Calculated properties

| Crystal | Case | Theory | Remark | Intensity-weighted average harmonic wavenumber [cm-1] |
|---|---|---|---|---|
| amorphous SiO2 with 4.1 OH/nm² | band of the Si-O stretch of OH bonded to Si (mixed with the motion of the slab's own bonds; 4 modes per cell) at the reacting site before the step O-H* + SiMe3(OMe) → O-SiMe2(OMe)* + CH4, cell area 1.5 nm² | PBEsol | such values missed their lab check in r2SCAN+rVV10; one small patch, and a learned potential made the glass | 960 |